formula, symmetry, case, experiment, functional, result
Ni6RuPt5, P4/mmm, -, -, r²SCAN, ρ_calc 15.32 g/cm^3; energy above the convex hull of competing phases 42 meV/atom; E_coh per atom 5.29 eV/atom; density of states at the Fermi energy 0.97 per eV per atom
NdTaO4, I222, -, -, PBEsol, ρ_calc 7.70 g/cm^3
AlWO4, P21/c, -, AlWO4 (C2/m): density 7.69 g/cm³ (single crystal), r2SCAN+U, ρ_calc 7.68 g/cm^3; energy above the convex hull of competing phases 15 meV/atom
KTa3O8, Cmcm, -, -, r²SCAN, ρ_calc 6.49 g/cm^3; energy above the convex hull of competing phases 50 meV/atom; E_coh per atom 6.95 eV/atom
Y5MnSi3, Pbcm, -, -, r²SCAN, ρ_calc 4.64 g/cm^3; energy above the convex hull of competing phases 178 meV/atom; E_coh per atom 4.73 eV/atom; density of states at the Fermi energy 0.58 per eV per atom
Ba7CaAl12GeO24, R3m, -, -, r²SCAN, ρ_calc 3.34 g/cm^3; E_coh per atom 6.06 eV/atom
Sn2TeSe, P2_1/c, -, -, r2SCAN+rVV10, ρ_calc 6.16 g/cm^3; energy above the convex hull of competing phases 17 meV/atom; E_coh per atom 3.37 eV/atom
Ir, Fm-3m, -, "Ir (fcc, Fm-3m): density 22.65 g/cm³ (0 K), cohesive energy 6.94 eV per atom", r²SCAN, ρ_calc 21.94 g/cm^3; energy above the convex hull of competing phases 77 meV/atom; E_coh per atom 7.05 eV/atom; density of states at the Fermi energy 0.92 per eV per atom
LaIr4Hg, F-43m, no spin, -, r²SCAN, ρ_calc 16.84 g/cm^3; E_coh per atom 5.69 eV/atom; density of states at the Fermi energy 1.331 per eV per atom
HfTe3, P2_1/m, -, -, r2SCAN+D4, ρ_calc 7.90 g/cm^3; energy above the convex hull of competing phases 22 meV/atom; density of states at the Fermi energy 0.31 per eV per atom
Pd3S8, R-3, -, -, r2SCAN+rVV10, ρ_calc 4.82 g/cm^3; energy above the convex hull of competing phases 34 meV/atom; E_coh per atom 3.70 eV/atom; density of states at the Fermi energy 0.39 per eV per atom
Ta32Se5S8, C2/m, -, -, r2SCAN+rVV10, ρ_calc 13.52 g/cm^3; energy above the convex hull of competing phases 41 meV/atom; density of states at the Fermi energy 0.46 per eV per atom
Na6Li6MgO7, R-3, -, -, r2SCAN+rVV10, ρ_calc 2.06 g/cm^3; E_coh per atom 3.50 eV/atom
K2Cr2AsS3, R-3m, -, -, r²SCAN, ρ_calc 3.48 g/cm^3; energy above the convex hull of competing phases 115 meV/atom; E_coh per atom 3.51 eV/atom; density of states at the Fermi energy 0.20 per eV per atom
Ac2MgO4, I4/mmm, -, -, r²SCAN, ρ_calc 8.76 g/cm^3; energy above the convex hull of competing phases 7 meV/atom; E_coh per atom 6.29 eV/atom
BaNb2O3, Cmcm, -, -, r²SCAN, ρ_calc 6.80 g/cm^3; E_coh per atom 6.40 eV/atom; density of states at the Fermi energy 0.295 per eV per atom
NaSr2YMg8N8, C2/m, -, -, r²SCAN, ρ_calc 3.62 g/cm^3; energy above the convex hull of competing phases 68 meV/atom; E_coh per atom 3.92 eV/atom
Gd4CuCr6O24, P1, -, -, r²SCAN, ρ_calc 5.27 g/cm^3; E_coh per atom 5.48 eV/atom
orthorhombic Bi2Se3, Pnma, -, "Bi2Se3 (R-3m): cohesive energy 2.62 eV per atom (heats of formation); Bi2Se3 (paraguanajuatite, R-3m): density 7.704 g/cm³ (X-ray density from synthetic cell, X-ray cell)", r2SCAN+rVV10, ρ_calc 7.65 g/cm^3; energy above the convex hull of competing phases 11 meV/atom; E_coh per atom 3.07 eV/atom
ThPd5Ga2, I4/mmm, -, -, r²SCAN, ρ_calc 11.34 g/cm^3; energy above the convex hull of competing phases 28 meV/atom; E_coh per atom 4.79 eV/atom; density of states at the Fermi energy 0.23 per eV per atom
Cu24Al7Sb, Amm2, -, -, r²SCAN, ρ_calc 7.68 g/cm^3; energy above the convex hull of competing phases 59 meV/atom; E_coh per atom 3.91 eV/atom; density of states at the Fermi energy 0.29 per eV per atom
MnTi2O5, Pbam, -, -, r²SCAN, ρ_calc 4.31 g/cm^3; energy above the convex hull of competing phases 90 meV/atom; E_coh per atom 6.27 eV/atom
Ti2IrAu2, I4/mmm, -, -, r²SCAN, ρ_calc 13.97 g/cm^3; E_coh per atom 5.27 eV/atom; density of states at the Fermi energy 0.673 per eV per atom
Au9Ti24N16, Cm, -, -, r²SCAN, ρ_calc 8.70 g/cm^3; energy above the convex hull of competing phases 34 meV/atom; E_coh per atom 5.92 eV/atom; density of states at the Fermi energy 0.56 per eV per atom
MnIrTe, F-43m, -, -, r²SCAN, ρ_calc 10.67 g/cm^3; E_coh per atom 4.47 eV/atom; density of states at the Fermi energy 0.46 per eV per atom
CoSn3Br3, P2_1/m, -, -, r2SCAN+rVV10, ρ_calc 6.00 g/cm^3; energy above the convex hull of competing phases 261 meV/atom; E_coh per atom 3.11 eV/atom; density of states at the Fermi energy 0.31 per eV per atom
Ca2FeIr5B2, P4/mbm, -, -, r²SCAN, ρ_calc 13.40 g/cm^3; E_coh per atom 6.16 eV/atom; density of states at the Fermi energy 0.263 per eV per atom
Cs3Al2H3F6, R-3c, -, -, r2SCAN+rVV10, ρ_calc 4.08 g/cm^3; energy above the convex hull of competing phases 4 meV/atom; E_coh per atom 4.10 eV/atom
RuAu2Al2, I4/mmm, -, -, r²SCAN, ρ_calc 12.15 g/cm^3; energy above the convex hull of competing phases -41 meV/atom; E_coh per atom 4.63 eV/atom; density of states at the Fermi energy 0.17 per eV per atom
MnB4, Pnnm, -, MnB4 (monoclinic): density 4.45 g/cm³ (theoretical density), r²SCAN, ρ_calc 4.53 g/cm^3; energy above the convex hull of competing phases -34 meV/atom; E_coh per atom 5.83 eV/atom; density of states at the Fermi energy 0.05 per eV per atom
Ru3PtAl4, Pmmm, -, -, r²SCAN, ρ_calc 9.37 g/cm^3; energy above the convex hull of competing phases 23 meV/atom; E_coh per atom 5.75 eV/atom; density of states at the Fermi energy 0.49 per eV per atom
Na2O2, P-62m, -, density 2.6 g/cm³ (hexagonal), r2SCAN+rVV10, ρ_calc 2.71 g/cm^3; energy above the convex hull of competing phases -76 meV/atom; E_coh per atom 3.23 eV/atom